Crystal  Symmetry  System  Method  Result
molybdenum  Im-3m, No. 229  Ru_Mo-H_i pair, 108-atom host supercell  r²SCAN  d(Ru–H) in the lowest-energy structure found 1.75 Å
the gas-phase ligand exchange RuH2F3 + AlH3 → RuH3F2 + AlH2F  -  -  ωB97X-D3(BJ)  Ru-H bond length in the first product (bond formed by the reaction) 1.57 Å; MBO of the newly formed Ru–H bond in product 1 0.68; Hirshfeld partial charge on the Ru atom of the first product 0.59 e; length of the newly formed Al–F bond in the second product 1.66 Å; Mayer bond order between the newly bonded Al and F atoms in the second product 1.08; partial atomic charge of aluminum in the second product (Hirshfeld method) 0.61 e